Calculated properties

PtSeS (space group P21/c); DFT-PBEsol; mean distance from Pt to its 4 nearest neighbours: 2.368 Å